Computed values

Within DFT-PBE, a neutral P vacancy defect (Vac_{P}) (next to 3 Ga and 1 P) in Ga2AlP3 (space group P-1, #2) (24-atom simulation cell) is found to have an average outward displacement of the defect's nearest neighbors of -0.102 angstrom and a maximum host-atom displacement of 0.370 angstrom.